How well do first-principles methods describe Ti4SiC3 (P63/mmc)?

### Density
| source | value | notes |
|---|---|---|
| r²SCAN | 4.59 g/cm³ | calculated |
| GGA-PBE | 4.57 g/cm³ | calculated |
| GGA-PBEsol | 4.7 g/cm³ | calculated |
| measured | 4.59 g/cm³ | theoretical density from lattice parameters |

### Lattice constant a
| source | value | notes |
|---|---|---|
| r²SCAN | 3.072 Å | calculated |
| measured | 3.07 Å | - |

### Lattice constant c
| source | value | notes |
|---|---|---|
| r²SCAN | 22.61 Å | calculated |
| measured | 22.6 Å | - |